Formula  System  Theory  Remark  Xe kinetic energy after reflection [eV]  Fraction of incident energy retained by the reflected Xe [%]  Angle of emergence of the backscattered Xe from the normal [deg]  Total scattering angle of reflected Xe with respect to the incident beam direction [deg]
clean (111)-oriented platinum surface  one impact of a neutral 6.8 eV Xe atom, impact at 45° to the surface normal on a slab at 0 K, incoming line at perpendicular distances of 0.70 and 1.57 Å from two uppermost Pt atoms  r2SCAN molecular dynamics  not checked against measurements; one trajectory, not a mean  3.28  48.3  45  91